DFT results

formula & system & theory & result \\
\hline
O substituting for N at the 180° domain wall on (21-30) in wurtzite AlN & kinked IDB* (one kink per 2½ cells) advancing by kink motion, +2% biaxial strain in the plane normal to the polar axis, defect charge +1, wall area per defect 82 Å² & r²SCAN+rVV10 & shortest O bond length at the most stable site at the domain wall 1.95 Å; net atomic charge of O from Bader analysis, most stable site at the DW -1.79 e; minimum O bond length in the lower-energy domain 1.96 Å; q_Bader(O) in the preferred domain -1.80 e \\
Sc_Al–O_N complex at the 180° domain wall lying in the (21-30) plane of wurtzite AlN & IDB* structure, kink-kink separation 2.5 cells, kink-mediated wall motion using the existing kinks, charge q = +1, defect at (0.333, 0.667, 0) + (0.333, 0.667, 0.5) in nonpolar-parent fractional coordinates, areal density 1/(82 Å²) on the wall & r²SCAN+rVV10 & minimum O bond length in the lower-energy domain 1.92 Å; q_Bader(O) in the preferred domain -1.72 e \\